Compound  Functional  Remark  Ideal work of separation (W_sep) [J/m²]
monoclinic MoO₂(101̄)/LiCoO₂(0001) junction  r2SCAN+rVV10  this method failed a lab check: work of separation  1.11